At the r2SCAN+rVV10 level, 4H hexagonal CdSnO3 (stress-free, space group P31c) (remark: not checked against measurements; the 4H hexagonal cell's phonons weren't tested) shows an average bond length at the Cd sites of 2.258 Å, an effective number of neighbours coordinating cadmium of 4.7, an average bond length at the Sn sites of 2.072 Å and an effective number of neighbours coordinating tin of 5.9.
According to transition-state theory on optB88-vdW//r2SCAN+rVV10, pentakis(dimethylamido)tantalum adsorbed on a full inhibitor layer of aniline (bound by aniline → C6H6N* + ½ H2; 1.9 per nm²) on clean (0001) surface of ruthenium (1.57 nm² periodic slab, gas held at 10 Pa) (remark: not checked against measurements; with estimated vibrations) has a log10 of the equilibrium fractional coverage by the intact molecule at 250 °C, ignoring reactions of -4.8.
At the r2SCAN+rVV10 level, the reaction O-H* + GaMe3 → O-GaMe2* + CH4 (first ligand exchange) on α-cristobalite SiO2(101) with 4.9 single silanols per nm² (1.63 nm² cell) shows a Bader partial charge of the reacting oxygen atom at the transition state of -1.50 e, a Bader partial charge of the reacting hydrogen atom at the transition state of 0.50 e, a Bader partial charge of the reacting gallium atom at the transition state of 1.41 e and a Bader partial charge of the reacting carbon atom at the transition state of -0.49 e.
According to ωB97M-V//r2SCAN+rVV10 with a CCSD(T) cluster correction, the reaction N-H* + SiMe3(NMe2) → N-SiMe3* + HNMe2 (first ligand exchange) on β-Si$_3$N$_4$(0001) with mixed NH$_2$ (6.0 per nm²) and NH (6.0 per nm²) termination (1.50 nm² slab cell) (remark: not checked against measurements) has a binding energy before reaction (negative if bound) of -0.54 eV, an energy change on going from the separated reactants to the separated products of -0.42 eV, a reaction energy to the adsorbed product state, referenced to the separated reactants, before desorption of -0.76 eV and an energy needed to release the adsorbed product into the gas phase of 0.34 eV.
At the DD-PBE0 on HSE06 geometries level, interstitial C in zinc-blende SiGe (F-43m) (an ordered alloy, charge +1, spin 1/2, about C2v symmetry, nucleus: C with 2 Si at 1.84 Å and 1 Ge at 1.88 Å, part of the defect and with the most spin) (remark: sensitive to the k-mesh; rough, as it's sensitive to the k-mesh) shows an A$_{iso}$(¹³C) of 41.2 MHz and a b(¹³C) (where A∥ = a + 2b) of 39.3 MHz.
At the CCSD(T)//ωB97X-D3(BJ) level, gaseous MoCl(CO)3 (name: tricarbonylchloromolybdenum) (remark: not checked against measurements) shows a vertical IE of 8.79 eV, a first adiabatic ionization energy of 8.37 eV, a vertical first electron affinity of 3.14 eV, an electron affinity (adiabatic) of 3.57 eV and a vertical detachment energy of the anion of 3.89 eV.
At the harmonic transition-state theory on r2SCAN+rVV10//rev-vdW-DF2 level, the TaBr$_5$* + SiCl$_3$* → TaBr$_4$* + SiBrCl$_3$* step on the (10$\bar{1}$2) surface of TaSi$_2$ with Si termination (remark: the same calculation in rev-vdW-DF2 missed its lab check on barriers; the surface itself rearranges; the barrier may be far too high, as the path may not begin at the reactant's lowest pose; only an estimate, as no saddle converged) shows a log10(k$_f$/s⁻¹) at 200 °C, per site at unit coverages of 3.9, a log10(k$_f$/s⁻¹) at 300 °C, per site at unit coverages of 5.5, a log10(k$_f$/s⁻¹) at 400 °C, per site at unit coverages of 6.6 and a log10(k$_{rev}$/s⁻¹) at 300 °C, per site at unit coverages of 7.3.
At the r2SCAN+rVV10 level, a top Ni atom (originally bonded to 5 Cl) carrying 1 H (the surface has 1 Cl fewer) on (10$\bar{1}$4) surface of NiCl$_2$ (lateral cell area of 1.44 nm²) (remark: a state may be metastable) shows a Bader charge on Ni of 1.06 e, an outward relaxation of the Ni atom of -0.03 Å, a shortest nickel–surface bond length of 2.32 Å and a no. of Ni-surface bonds left of 4.
According to LAK + defect scattering theory, the Al$_{\mathrm{Pt}}$ defect in Pt-Al compound Pt$_2$Al$_3$ (P$\bar{3}$m1) (remark: not checked against measurements) has a direction-averaged residual resistivity per atomic percent in the dilute limit of 9.55 μΩ cm per at.%.
According to transition-state theory on r2SCAN+rVV10, the reaction [C4H10O3P]* + Ru(tmm)(CO)3 → [C4H10O3P]Ru(tmm)(CO)2* + CO (Ru(tmm)(CO)3 = tricarbonyl(trimethylenemethane)ruthenium) at a full inhibitor layer of butylphosphonic acid (bound by BuPO3H2 → PC4H10O3* + ½ H2; 5.6 per nm²) on bare TiN(100) surface (1.78 nm² periodic slab, gas held at 10 Pa) (remark: not checked against measurements; from a constrained structure, not a true saddle; with estimated vibrations) has a log10 γ (γ = reaction probability per collision) at 250 °C of -92.1.
At the HSE06 on r2SCAN geometries level, an O atom (bonded to 1 In, 1 Ga and 2 Zn; 3.85 Å from the defect) at interstitial H (charge -1; as H on metal; nearest metals Ga at 1.8 Å, Zn at 1.8 Å, Zn at 2.0 Å, Ga at 2.7 Å and In at 3.5 Å) in melt-quenched amorphous InGaZnO$_4$ (quench rate 270 K/ps) (remark: such values missed their lab check; a learned potential made the glass; usually not the lowest form at this charge) shows a ¹⁷O quadrupole coupling C_Q (eQV_zz/h) of -1.87 MHz.
At the RPBE//rev-vdW-DF2 level, Al(C$_2$H$_5$)Cl$_2$* on Al/Ni-terminated NiAl(110) (remark: the same calculation in rev-vdW-DF2 missed its lab check) shows an E$_{ad}$ (negative = bound) of -0.59 eV and a reaction energy to form it from solid aluminum and gaseous CH$_4$, HCl and H$_2$ of -1.09 eV.
At the rev-vdW-DF2 level, the reaction Al(N(CH3)2)3I* → Al(N(CH3)2)2I* + N(CH3)2* on Al-terminated γ-TiAl(110) (remark: this method missed its lab check) shows an energy barrier for the surface reaction from the adsorbed initial state of 0.56 eV.
According to DFT-LDA, Sn-doped, O-deficient polar orthorhombic Pca2_1 ZrO$_2$ with Sn on 3.12% of cation sites and uncompensated vacancies on 1.56% of O sites (unstressed, one Zr$_{31}$SnO$_{63}$ special quasi-random structure, single-domain, long axis labelled 1, positive 3 along the polarization relative to the fluorite parent phase) (remark: not checked against measurements) has a piezoelectric tensor component d$_{33}$ of -3.1 pm/V, a piezoelectric tensor component d$_{31}$ of -0.8 pm/V, a piezoelectric tensor component d$_{32}$ of -3.7 pm/V, a piezoelectric tensor component d$_{15}$ of -2.3 pm/V, a piezoelectric tensor component d$_{24}$ of 9.4 pm/V and an effective piezoelectric coefficient d33,f of a clamped film along c of -4.65 pm/V.
According to r2SCAN meta-GGA, Zn and Hf co-doped wurtzite AlN (25% and 25% of cation sites, respectively) (relaxed lattice parameters and positions (zero stress), one Al$_{24}$Zn$_{12}$Hf$_{12}$N$_{48}$ SQS, no configurational averaging) (remark: not checked against measurements) has an a-axis lattice constant of 3.281 Å and a c lattice parameter of 5.076 Å.
At the DD-RSH-CAM level, the C$_{\mathrm{Se}}$ defect in cubic ZnSe shows a transition level ε(0/-) measured from the VBM of 0.93 eV, a transition level ε(0/-) measured down from the CBM of 2.15 eV, a transition level ε(-/2-) measured from the VBM of 1.71 eV and a transition level ε(-/2-) measured down from the CBM of 1.37 eV.
According to r2SCAN meta-GGA, a Ga atom (bonded to 5 O; 3.50 Å from the defect) at interstitial H (charge -1; as H on metal; nearest metals Zn at 1.8 Å, In at 2.0 Å, In at 2.1 Å, Zn at 3.2 Å and In at 3.3 Å) in amorphous phase of In-Ga-Zn-O with 10:1:1 cation stoichiometry (remark: such values missed their lab check; a learned potential made the glass; usually not the lowest form at this charge) has a ⁷¹Ga quadrupolar coupling constant C_Q of 21.5 MHz and a quadrupolar asymmetry parameter η$_Q$ of 0.24.
According to HSE06 hybrid DFT, interstitial hydrogen in amorphous indium gallium zinc oxide (In:Ga:Zn = 1:3:2) (Fermi level at the conduction band minimum (CBM), statistics over 32 possible electron trap sites) (remark: a learned potential made the glass) has a percentage of sites favoring the +1 charge state energetically of 100 %.
According to scalar-relativistic r2SCAN, a single gas-phase pair of neutral Fe and Pt atoms (lowest state found, classical two-body scattering using the repulsive portion of V(R), COM collision energy) (remark: not checked against measurements) has a diffusion cross-section Q⁽¹⁾ at E = 100 eV of 4.14 Å², a diffusion cross-section Q⁽¹⁾ at E = 300 eV of 2.71 Å², a diffusion cross-section Q⁽¹⁾ at E = 1000 eV of 1.58 Å² and a diffusion cross-section Q⁽¹⁾ at E = 3000 eV of 0.884 Å².
According to RPBE//rev-vdW-DF2, the elementary step TaBr$_2$(ads) + H(ads) → TaBr(ads) + HBr(ads) on the Al-terminated (110) surface of Al$_3$Ta (remark: this method puts whole depositions too far uphill) has a reaction energy relative to isolated adsorbed species, without coadsorbate interactions of 1.51 eV.
According to harmonic transition-state theory on rev-vdW-DF2, H transfer from adsorbed CH$_2$NCH$_2$ to the Mo/Si-terminated tetragonal MoSi$_2$(110) surface to give CH$_2$NCH* and H* (remark: this method missed its lab check on barriers) has a decadic logarithm of the forward rate coefficient in s⁻¹ at 200 °C of 8.5, a decadic logarithm of the forward rate coefficient in s⁻¹ at 300 °C of 9.3, a decadic logarithm of the forward rate coefficient in s⁻¹ at 400 °C of 10.0 and a log10(k$_{rev}$/s⁻¹) at 300 °C, per site at unit coverages of 9.0.
According to HSE06 hybrid DFT, the Fe$_{\mathrm{Ti}}$ defect in rutile (TiO$_2$) (charge -2, spin 2, about D2h symmetry, nucleus: O with 2 Ti at 1.88 Å and 1 Fe at 2.04 Å, 2.04 Å from the atom with the most spin, mean of 2 alike) has a l = 1 component of the spin population in the atom's PAW sphere of 0.013 electrons.
At the ωB97X-D3(BJ) level, the transition state of the gas-phase silylation Hf(N(CH3)2)4 + SiH4 → Hf(N(CH3)2)3(SiH3) + HN(CH3)2 (singlet pathway) shows a bond-breaking Hf···N distance of 2.20 Å, a Mayer bond order of the breaking Hf–N bond of 0.58, a bond-breaking H···Si distance of 1.85 Å, a Mayer bond order of the breaking H–Si bond of 0.50, a Hf-Si distance (forming bond) of 3.03 Å and a Mayer bond index for the forming Hf-Si bond of 0.41.
According to r2SCAN+rVV10, a vacuum-separated ZrO$_2$ (001) slab containing 8 cation layers and constructed from the monoclinic structure (space group P21/c) (equilibrium in-plane lattice, per-area values based on the as-cut area, adsorbate-free) (remark: not checked against measurements; the k-mesh can miss a band edge) has an ionisation energy (mean of both faces) of 7.71 eV, a mean electron affinity of the two faces of 3.50 eV and a computed E$_g$ (counting any surface states) of 4.21 eV.
According to r2SCAN+rVV10, Ru(EtCp)2 adsorbed on W(110), with half a layer of O in threefold hollows (2×1) (coverage 0.88 × 10¹⁴ cm⁻², molecular state) has a shortest nonbonded C···W distance between adsorbate C and surface W of 3.13 Å, a largest change in Ru-C bond length on adsorption of 0.018 Å and a maximum adsorption-induced C–C bond length change of 0.017 Å.
At the r2SCAN+rVV10 level, single Ni atom on freestanding 1H-WSe$_2$ monolayer with two adjacent Se column vacancies (four Se atoms missing) (at the site of strongest binding) shows a distance from the sheet's mid-plane of 1.12 Å, a Q$_B$(Ni) of -0.22 e, a site-projected moment of Ni (Hirshfeld scheme) of 0.00 μB, a total magnetic moment of 0 μB, a shortest nickel–selenium distance of 2.32 Å and a shortest nickel–tungsten distance of 2.35 Å.
At the r2SCAN meta-GGA level, Cr on Ga's site in zinc-blende GaP (F-43m) shows a number of unpaired electrons per defect of charge +1 of 2, a number of unpaired electrons per defect of charge 0 of 3, a number of unpaired electrons per defect of charge -1 of 4, a number of unpaired electrons per defect of charge -2 of 5, a μ_Cr in the PAW sphere at defect charge state q = +1 of 2.33 μB and a μ_Cr in the PAW sphere at defect charge state q = 0 of 2.75 μB.
According to ωB97M-V//r2SCAN+rVV10, Se(SiMe3)2 adsorbed on hydroxylated α-Al2O3(0001), with 15.3 bridging OH per nm² (coverage 0.73 × 10¹⁴ cm⁻², molecular state) (remark: not checked against measurements) has an energy of adsorption, negative when adsorption is favorable of -0.96 eV.
At the optB86b-vdW on r2SCAN geometries level, vacancy-mediated migration of Ag in molybdenum nitride (MoN) (Pnma) (substituting for Mo, with an Mo vacancy partner, cell setting b < c < a) (remark: not checked against measurements; the perfect host can distort, which makes this less sure; a structure wasn't relaxed in its final electronic state; activation energies built on it missed their lab check) shows a migration energy along [010] of 3.01 eV, an upper bound on E$_m$ for in-plane migration in (100) of 3.09 eV, an upper bound on the migration barrier for three-dimensional diffusion of 3.46 eV and a highest saddle-point energy for solute jumps, relative to the most stable solute–vacancy pair of 0.14 eV.
According to DD-RSH-CAM, the Pd$_{\mathrm{i}}$ defect in orthorhombic PbZrO$_3$ (remark: this charge state isn't settled) has a Pd–O nearest-neighbour bond length for charge +4 of 1.99 Å, a Pd–O nearest-neighbour bond length for charge +3 of 1.98 Å, a Pd–O nearest-neighbour bond length for charge +2 of 2.01 Å, a Pd–O nearest-neighbour bond length for charge 0 of 2.10 Å, a Pd–O nearest-neighbour bond length for charge -2 of 2.32 Å and a Pd–O nearest-neighbour bond length for charge -4 of 2.27 Å.
At the r2SCAN+rVV10 level, epitaxial Pd strained to the in-plane lattice of Rh(100) (2 atomic layers) shows a work function of 5.17 eV, a nearest-neighbor distance from the first layer to substrate Rh of 2.72 Å, a Bader charge per atom in the first layer of -0.01 e, an unsigned Hirshfeld spin moment per atom in the outermost layer of 0.00 μB and a surface-layer d-band centre with respect to the Fermi level of -1.85 eV.
At the ωB97M-V/SMD//B3LYP-D4 level, the fourth intermediate in the aqueous cleavage of the Si-O bond of SiF3-OSi(OH)3 (a cluster model of SiO2) by H2PO4⁻ (3 further explicit waters, etchant at 1 mol/L, associative path; at this point: adduct) shows a Si-O WBO (bond to leaving group) of 0.36, a partial charge on the central Si from IAO population analysis of 1.94 e and an IAO charge on the leaving O of -0.85 e.